Crystal & Symmetry & System & Theory & Remark & Result \\
\hline
Ta2Ti2CN & P3m1 & - & PET-OMAD-S (machine-learned potential) & doubtful: the cell is unstable against strain in DFT & bulk modulus 189 GPa \\
ordered Mg0.2Cd0.8Se & R3m & +1.2% equibiaxial strain in (0001) & r²SCAN+D3(BJ)-ATM & - & E(ε) − E(0) 2.173 meV per atom; mean in-plane stress σ∥ (positive = tensile) 1.029 GPa \\